Co diffusion along the Σ17 (410)[001] symmetric tilt grain boundary in fcc Cu by RPBE (remark: the same calculation in r2SCAN missed its lab check; may depend on the cell's width) → diffusion barrier of the Co interstitial or interstitialcy along [1-40] 1.11 eV